First-principles data

Crystal; Space group; Case; Method; Remark; Result
ordered ZnSn₀.₅Si₀.₅As₂; No. 121; neutral Si self-interstitial (Siᵢ), cell size N_atoms = 32; TASK; doubtful; "net spin magnetization integrated over the cell 0.143 μ_B; largest single-site spin moment (m_max) 0.009 μ_B"
ScSCl; No. 59; Sn atom occupying a Sc lattice site (SnSc), substitution level 1/8; MS-B86bl; -; "net spin magnetization integrated over the cell 0.999 μ_B; largest single-site spin moment (m_max) 0.291 μ_B"
Ba₂Zn₄In₃Sn; No. 21; Co atom occupying a Zn lattice site (CoZn) (site 2 of 3), substitution level 1/12; DFT (PBEsol); doubtful; net spin magnetization integrated over the cell 1.299 μ_B
MoO₃ (molybdenum trioxide); No. 1; neutral Mo vacancy (VMo) (site 3 of 4), cell size N_atoms = 32; AM05; -; "net spin magnetization integrated over the cell 4 μ_B; largest single-site spin moment (m_max) 1.296 μ_B"
HfV₂MoO₆; No. 146; Ta atom occupying a vanadium lattice site (Ta_V) (site 1 of 2), substitution level 1/8; MS2; doubtful; "net spin magnetization integrated over the cell 8 μ_B; largest single-site spin moment (m_max) 2.320 μ_B"
Cd₅Zn₂S₄Se₃; No. 160; neutral Cd vacancy (VCd) (site 5 of 5), cell size N_atoms = 42; DFT (r2SCAN); doubtful: the moment doesn't fit the electron count, so bands are partly filled on this k-mesh; "net spin magnetization integrated over the cell 0.585 μ_B; largest single-site spin moment (m_max) 0.090 μ_B"
Ba₂GaNbO₆; No. 123; N atom occupying an O lattice site (NO) (next to 1 Ga and 1 Nb), substitution level 1/24; DFT (PBEsol); doubtful: the moment doesn't fit the electron count, so bands are partly filled on this k-mesh; "net spin magnetization integrated over the cell 0.778 μ_B; largest single-site spin moment (m_max) 0.225 μ_B"
β-cristobalite SiO2; I-42d; Ir substituting for Si, 6.25% Ir; Hartree-Fock; -; "net spin magnetization integrated over the cell 3 μ_B; largest single-site spin moment (m_max) 1.871 μ_B"
ordered In₀.₅Ga₀.₅P; No. 156; neutral In vacancy (VIn), cell size N_atoms = 36; DFT (PBEsol); doubtful; "net spin magnetization integrated over the cell 0.248 μ_B; largest single-site spin moment (m_max) 0.050 μ_B"
ordered In₀.₅Al₀.₅P₀.₂₅As₀.₇₅; No. 115; Sn atom occupying a P lattice site (SnP), substitution level 1/4; DFT (PBEsol); doubtful: the k-mesh, or the interpolation on it, may be too coarse; "net spin magnetization integrated over the cell 0.247 μ_B; largest single-site spin moment (m_max) 0.050 μ_B"
P4N6O; Pnnm; Se substituting for N (3-fold site), 1 in 24; DFT (PBEsol); -; "net spin magnetization integrated over the cell 1 μ_B; largest single-site spin moment (m_max) 0.180 μ_B"
Sr₂ZrPbO₆; No. 14; Bi atom occupying a Zr lattice site (BiZr), substitution level 1/4; DFT (LDA); doubtful: the moment doesn't fit the electron count, so bands are partly filled on this k-mesh; "net spin magnetization integrated over the cell 0.780 μ_B; largest single-site spin moment (m_max) 0.110 μ_B"
Ga₁₀Al₆PSe₁₃S₂; No. 156; far configuration; rVV10; doubtful; "net spin magnetization integrated over the cell 0.444 μ_B; largest single-site spin moment (m_max) 0.075 μ_B"
Cs₂PdH₄; No. 136; neutral H vacancy (VH) (site 2 of 2), cell size N_atoms = 28; TASK; -; "net spin magnetization integrated over the cell 1 μ_B; largest single-site spin moment (m_max) 0.301 μ_B"
wurtz-stannite Li₂CdGeS₄; -; neutral Cd vacancy (VCd), cell size N_atoms = 32; DFT (PBEsol); -; "net spin magnetization integrated over the cell 2 μ_B; largest single-site spin moment (m_max) 0.481 μ_B"
layered lithium niobite; -; Mn atom occupying a Li lattice site (MnLi), x_Mn = 25%; r2SCANh; -; "net spin magnetization integrated over the cell 4 μ_B; largest single-site spin moment (m_max) 3.727 μ_B"